Computed values

crystal	theory	D(E) averaged from about 0.4 eV below to about 0.4 eV above E_F [states/eV per atom]
1T-PdS2	HSE06+D3(BJ)	0.189